Calculated properties

With DFT (r2SCAN), we obtain for an O atom (bonded to 1 In and 3 Zn; 2.82 Å from the defect) at interstitial H (charge -1; as H on metal; nearest metals Zn at 1.7 Å, In at 1.8 Å, Zn at 2.7 Å, Zn at 2.8 Å and Zn at 3.0 Å) in amorphous In-Ga-Zn oxide (In:Ga:Zn = 2:1:3) (remark: such values missed their lab check; a learned potential made the glass; usually not the lowest form at this charge; includes a lasting rearrangement of the glass) a ¹⁷O C_Q of -3.18 MHz and an EFG asymmetry parameter η of 0.77.

With LAK on r2SCAN geometries, we obtain for an O atom (bonded to 4 In; to 3 In without the defect; 3.67 Å from the defect) at an O vacancy (charge 0; the missing O was bonded to 3 In; nearest metals In at 1.9 Å, In at 2.0 Å, In at 2.3 Å, In at 2.5 Å and In at 3.4 Å) in In2O3 in the amorphous phase (remark: such values missed their lab check; a learned potential made the glass; it may ionize in a larger cell; includes a lasting rearrangement of the glass) a ¹⁷O C_Q of -1.60 MHz.

Calculations on an O atom (bonded to 3 Ga; 2.67 Å from the defect) at interstitial H (charge -1; as a hydroxyl; nearest metals Zn at 2.4 Å, Ga at 2.4 Å, Ga at 2.4 Å, Ga at 2.5 Å and Ga at 2.7 Å) in non-crystalline In–Ga–Zn oxide with [In]:[Ga]:[Zn] = 1:4:1 with HSE06 on r2SCAN geometries (remark: such values missed their lab check; a learned potential made the glass; metals trap two of the electrons, and in HSE06 such forms are almost never as stable as charge +1; includes a lasting rearrangement of the glass) yield a ¹⁷O C_Q of 4.83 MHz.

With DFT (r2SCAN), we obtain for an O atom (bonded to 1 In and 3 Zn; 3.67 Å from the defect) at an O vacancy with one H 4.1 Å away (charge +1; as H on metal; the missing O was bonded to 2 Ga and 1 Zn; the metals nearest to the vacant site are Zn at 2.0 Å, Ga at 2.5 Å, Ga at 3.3 Å, In at 3.6 Å and In at 3.7 Å) in amorphous InGaZnO4 of low density (4.75 g/cm³) (remark: such values missed their lab check; a learned potential made the glass; includes a lasting rearrangement of the glass) a ¹⁷O C_Q of -3.07 MHz and an EFG asymmetry parameter η of 0.78.

Calculations on an O atom (bonded to 3 In; 3.66 Å from the defect) at interstitial H (charge -1; as H on metal; nearest metals In at 1.8 Å, Ga at 2.3 Å, In at 2.9 Å, In at 2.9 Å and In at 3.7 Å) in non-crystalline In–Ga–Zn oxide with [In]:[Ga]:[Zn] = 10:1:1 with LAK on r2SCAN geometries (remark: such values missed their lab check; a learned potential made the glass; usually not the lowest form at this charge) yield a ¹⁷O C_Q of 4.45 MHz.

With HSE06 on r2SCAN geometries, we obtain for an O atom (bonded to 3 Ga at 1.85 to 2.08 Å) in gallium zinc oxide (amorphous, 5 Ga per 1 Zn) (non-defective cell, melt-quench realization 4) (remark: such values missed their lab check; a learned potential made the glass; the sign means little, as η is near 1) a ¹⁷O C_Q of 4.58 MHz.

With DFT (r2SCAN), we obtain for an O atom (bonded to 1 In and 2 Ga; to 2 In and 2 Ga without the defect; 3.87 Å from the defect) at an O vacancy holding two H (charge +2; as one H on metal and a hydroxyl; the missing O was bonded to 3 In and 1 Ga; nearest metals In at 2.0 Å, In at 2.2 Å, Ga at 2.4 Å, In at 2.8 Å and In at 3.8 Å) in amorphous In-Ga oxide (In:Ga = 1:1) (remark: such values missed their lab check; a learned potential made the glass) a ¹⁷O C_Q of 5.32 MHz and an EFG asymmetry parameter η of 0.59.

Calculations on an O atom (bonded to 1 Ga and 3 Zn at 1.87 to 2.00 Å) in non-crystalline In–Ga–Zn oxide with [In]:[Ga]:[Zn] = 1:1:4 (non-defective cell, melt-quench realization 5) with DFT (r2SCAN) (remark: such values missed their lab check; a learned potential made the glass) yield a ¹⁷O C_Q of 2.15 MHz and an EFG asymmetry parameter η of 0.48.

With HSE06 on r2SCAN geometries, we obtain for an O atom (bonded to 2 In and 1 Ga at 1.84 to 2.09 Å) in indium gallium oxide (amorphous, 1 In per 2 Ga) (non-defective cell, melt-quench realization 8) (remark: such values missed their lab check; a learned potential made the glass) a ¹⁷O C_Q of -4.86 MHz.

Calculations on an O atom (bonded to 2 In, 1 Ga and 1 Zn; 3.42 Å from the defect) at interstitial H (charge -1; as a hydroxyl; nearest metals Ga at 2.3 Å, Zn at 2.4 Å, Zn at 2.7 Å, In at 2.8 Å and Ga at 2.8 Å) in non-crystalline In–Ga–Zn oxide with [In]:[Ga]:[Zn] = 1:3:2 with HSE06 on r2SCAN geometries (remark: such values missed their lab check; a learned potential made the glass; metals trap two of the electrons, and in HSE06 such forms are almost never as stable as charge +1; includes a lasting rearrangement of the glass) yield a ¹⁷O C_Q of 3.21 MHz.

With HSE06 on r2SCAN geometries, we obtain for an O atom (bonded to 3 In and 1 Zn; 3.78 Å from the defect) at interstitial H (charge -1; as H on metal; nearest metals In at 1.8 Å, In at 1.8 Å, In at 3.2 Å, In at 3.5 Å and In at 3.6 Å) in indium zinc oxide (amorphous, 2 In per 1 Zn) (remark: such values missed their lab check; a learned potential made the glass; usually not the lowest form at this charge; includes a lasting rearrangement of the glass; the sign means little, as η is near 1) a ¹⁷O C_Q of 2.24 MHz.

Calculations on an O atom (bonded to 4 Zn; 3.99 Å from the defect) at an O vacancy (charge +2; the missing O was bonded to 4 Zn; nearest metals Zn at 2.3 Å, Zn at 2.4 Å, Zn at 2.6 Å, Zn at 3.3 Å and Zn at 3.4 Å) in gallium zinc oxide (amorphous, 1 Ga per 5 Zn) with DFT (r2SCAN) (remark: such values missed their lab check; a learned potential made the glass) yield a ¹⁷O C_Q of 0.81 MHz and an EFG asymmetry parameter η of 0.82.

Calculations on an O atom (bonded to 4 In at 2.14 to 2.38 Å) in amorphous In-Ga-Zn oxide (In:Ga:Zn = 5:1:3) (defect-free, quenched sample 5) with DFT (r2SCAN) (remark: such values missed their lab check; a learned potential made the glass) yield a ¹⁷O C_Q of 1.38 MHz and an EFG asymmetry parameter η of 0.88.

With LAK on r2SCAN geometries, we obtain for an O atom (bonded to 1 Ga and 2 Zn; 3.08 Å from the defect) at interstitial H (charge -1; as H on metal; nearest metals Ga at 1.6 Å, Zn at 2.9 Å, Zn at 3.1 Å, Ga at 3.2 Å and Zn at 3.4 Å) in amorphous Ga-Zn oxide (Ga:Zn = 1:2) (remark: such values missed their lab check; a learned potential made the glass; usually not the lowest form at this charge; the sign means little, as η is near 1) a ¹⁷O C_Q of 4.36 MHz.

Calculations on an O atom (bonded to 3 In and 1 Zn; 3.10 Å from the defect) at an O vacancy (charge +2; the missing O was bonded to 2 In and 2 Zn; nearest metals Zn at 2.4 Å, In at 2.5 Å, Zn at 2.7 Å, In at 2.8 Å and Zn at 2.9 Å) in indium zinc oxide (amorphous, 1 In per 1 Zn) with LAK on r2SCAN geometries (remark: such values missed their lab check; a learned potential made the glass) yield a ¹⁷O C_Q of -3.07 MHz.

With LAK on r2SCAN geometries, we obtain for an O atom (bonded to 2 In and 1 Ga; 3.10 Å from the defect) at an O vacancy holding two H (charge +2; as one H on metal and a hydroxyl; the missing O was bonded to 1 In, 1 Ga and 1 Zn; nearest metals Ga at 1.7 Å, In at 2.3 Å, Zn at 2.4 Å, In at 3.3 Å and Zn at 3.4 Å) in non-crystalline In–Ga–Zn oxide with [In]:[Ga]:[Zn] = 2:1:2 (remark: such values missed their lab check; a learned potential made the glass) a ¹⁷O C_Q of 4.78 MHz.

With DFT (r2SCAN), we obtain for an O atom (bonded to 2 In and 3 Zn at 2.05 to 2.44 Å) in indium zinc oxide (amorphous, 1 In per 5 Zn) (non-defective cell, melt-quench realization 5) (remark: such values missed their lab check; a learned potential made the glass) a ¹⁷O C_Q of -1.31 MHz and an EFG asymmetry parameter η of 0.28.

Calculations on an O atom (bonded to 3 In and 1 Ga; 3.72 Å from the defect) at interstitial H (charge +1; as a hydroxyl; nearest metals In at 2.5 Å, In at 2.5 Å, In at 2.8 Å, In at 3.0 Å and In at 3.1 Å) in amorphous In-Ga oxide (In:Ga = 2:1) with HSE06 on r2SCAN geometries (remark: such values missed their lab check; a learned potential made the glass) yield a ¹⁷O C_Q of -2.28 MHz.

With LAK on r2SCAN geometries, we obtain for an O atom (bonded to 3 Ga and 1 Zn; 3.27 Å from the defect) at an O vacancy with one H 2.0 Å away (charge -1; as H on metal; the missing O was bonded to 2 Ga and 2 Zn; the metals nearest to the vacant site are Ga at 1.5 Å, Zn at 1.6 Å, Ga at 2.0 Å, Zn at 2.7 Å and Zn at 2.8 Å) in gallium zinc oxide (amorphous, 2 Ga per 1 Zn) (remark: such values missed their lab check; a learned potential made the glass; metals trap two of the electrons) a ¹⁷O C_Q of -1.46 MHz.

Calculations on an O atom (bonded to 1 In, 1 Ga and 1 Zn at 1.86 to 2.06 Å) in non-crystalline In–Ga–Zn oxide with [In]:[Ga]:[Zn] = 2:3:1 (non-defective cell, melt-quench realization 5) with DFT (r2SCAN) (remark: such values missed their lab check; a learned potential made the glass) yield a ¹⁷O C_Q of 4.64 MHz and an EFG asymmetry parameter η of 0.47.

Calculations on an O atom (bonded to 2 In, 1 Ga and 1 Zn; 3.30 Å from the defect) at an O vacancy (charge 0; the missing O was bonded to 1 In, 1 Ga and 1 Zn; nearest metals In at 1.8 Å, Ga at 2.5 Å, Zn at 2.6 Å, Zn at 2.7 Å and In at 3.3 Å) in non-crystalline In–Ga–Zn oxide with [In]:[Ga]:[Zn] = 3:2:1 with DFT (r2SCAN) (remark: such values missed their lab check; a learned potential made the glass; it may ionize in a larger cell) yield a ¹⁷O C_Q of -2.57 MHz and an EFG asymmetry parameter η of 0.43.

Calculations on an O atom (bonded to 3 In and 1 Ga; 2.92 Å from the defect) at an O vacancy with one H 2.1 Å away (charge -1; as H on metal; the missing O was bonded to 2 In and 1 Ga; the metals nearest to the vacant site are Ga at 1.5 Å, In at 1.7 Å, In at 2.3 Å, Ga at 3.8 Å and In at 3.9 Å) in non-crystalline In–Ga–Zn oxide with [In]:[Ga]:[Zn] = 2:1:1 with HSE06 on r2SCAN geometries (remark: such values missed their lab check; a learned potential made the glass; metals trap two of the electrons, and in HSE06 such forms are almost never as stable as charge +1) yield a ¹⁷O C_Q of 1.55 MHz.

Calculations on an O atom (bonded to 2 In and 2 Ga at 1.94 to 2.24 Å) in non-crystalline In–Ga–Zn oxide with [In]:[Ga]:[Zn] = 3:1:1 (non-defective cell, melt-quench realization 7) with DFT (r2SCAN) (remark: such values missed their lab check; a learned potential made the glass) yield a ¹⁷O C_Q of 1.69 MHz and an EFG asymmetry parameter η of 0.54.

With HSE06 on r2SCAN geometries, we obtain for an O atom (bonded to 3 Ga and 1 Zn at 1.92 to 2.10 Å) in gallium zinc oxide (amorphous, 1 Ga per 1 Zn) (non-defective cell, melt-quench realization 3) (remark: such values missed their lab check; a learned potential made the glass) a ¹⁷O C_Q of -3.15 MHz.

Calculations on an O atom (bonded to 1 Ga and 2 Zn; 3.75 Å from the defect) at an O vacancy with one H 4.8 Å away (charge -1; as H on metal; the missing O was bonded to 1 In and 2 Zn; the metals nearest to the vacant site are In at 1.4 Å, Zn at 2.0 Å, Zn at 2.5 Å, Zn at 3.1 Å and Zn at 3.3 Å) in amorphous In-Ga-Zn oxide (In:Ga:Zn = 1:1:2) with DFT (r2SCAN) (remark: such values missed their lab check; a learned potential made the glass; metals trap two of the electrons, and in HSE06 such forms are almost never as stable as charge +1) yield a ¹⁷O C_Q of 4.95 MHz and an EFG asymmetry parameter η of 0.48.

Calculations on an O atom (bonded to 3 Ga; 3.28 Å from the defect) at interstitial H (charge +1; as a hydroxyl; nearest metals Ga at 2.5 Å, Ga at 2.6 Å, In at 2.7 Å, Ga at 3.2 Å and Ga at 3.4 Å) in indium gallium oxide (amorphous, 1 In per 5 Ga) with HSE06 on r2SCAN geometries (remark: such values missed their lab check; a learned potential made the glass; includes a lasting rearrangement of the glass) yield a ¹⁷O C_Q of 6.28 MHz.

Calculations on an O atom (bonded to 3 Ga; 3.71 Å from the defect) at interstitial H (charge -1; as a hydroxyl; nearest metals Ga at 2.4 Å, Ga at 2.4 Å, Ga at 2.6 Å, Ga at 2.6 Å and Ga at 2.6 Å) in Ga2O3 in the amorphous phase with DFT (r2SCAN) (remark: such values missed their lab check; a learned potential made the glass; metals trap two of the electrons; includes a lasting rearrangement of the glass) yield a ¹⁷O C_Q of 5.41 MHz and an EFG asymmetry parameter η of 0.32.

Calculations on an O atom (bonded to 1 In, 2 Ga and 1 Zn; to 1 In, 1 Ga and 2 Zn without the defect; 3.72 Å from the defect) at an O vacancy (charge +2; the missing O was bonded to 2 Ga and 1 Zn; nearest metals Ga at 2.0 Å, Zn at 2.5 Å, Zn at 3.1 Å, Ga at 3.2 Å and Zn at 3.4 Å) in amorphous In-Ga-Zn oxide (In:Ga:Zn = 1:3:6) with LAK on r2SCAN geometries (remark: such values missed their lab check; a learned potential made the glass; includes a lasting rearrangement of the glass) yield a ¹⁷O C_Q of 2.46 MHz.

With DFT (r2SCAN), we obtain for an O atom (bonded to 3 In and 1 Zn; 2.91 Å from the defect) at an O vacancy holding two H (charge 0; as two H on metals; the missing O was bonded to 1 In and 2 Zn; nearest metals Zn at 1.9 Å, In at 2.1 Å, Zn at 2.1 Å, Zn at 2.8 Å and Zn at 3.0 Å) in non-crystalline In–Ga–Zn oxide with [In]:[Ga]:[Zn] = 5:1:6 (remark: such values missed their lab check; a learned potential made the glass; includes a lasting rearrangement of the glass) a ¹⁷O C_Q of 1.38 MHz and an EFG asymmetry parameter η of 0.59.

With LAK on r2SCAN geometries, we obtain for an O atom (bonded to 2 In and 2 Zn; 3.32 Å from the defect) at an O vacancy (charge +2; the missing O was bonded to 1 In and 3 Zn; nearest metals Zn at 2.1 Å, Zn at 2.1 Å, In at 2.5 Å, Zn at 2.8 Å and In at 3.3 Å) in indium zinc oxide (amorphous, 1 In per 3 Zn) (remark: such values missed their lab check; a learned potential made the glass) a ¹⁷O C_Q of -2.42 MHz.

Calculations on an O atom (bonded to 3 Ga; 2.87 Å from the defect) at an O vacancy holding one H (charge -1; as H on metal; the missing O was bonded to 1 In and 2 Ga; nearest metals Ga at 1.9 Å, In at 2.0 Å, Ga at 2.5 Å, Zn at 2.7 Å and In at 3.1 Å) in non-crystalline In–Ga–Zn oxide with [In]:[Ga]:[Zn] = 1:2:1 with HSE06 on r2SCAN geometries (remark: such values missed their lab check; a learned potential made the glass; metals trap two of the electrons, and in HSE06 such forms are almost never as stable as charge +1; includes a lasting rearrangement of the glass) yield a ¹⁷O C_Q of 5.21 MHz.

With DFT (r2SCAN), we obtain for an O atom (bonded to 2 In and 2 Zn at 2.05 to 2.22 Å) in indium zinc oxide (amorphous, 5 In per 1 Zn) (non-defective cell, melt-quench realization 4) (remark: such values missed their lab check; a learned potential made the glass) a ¹⁷O C_Q of 4.00 MHz and an EFG asymmetry parameter η of 0.21.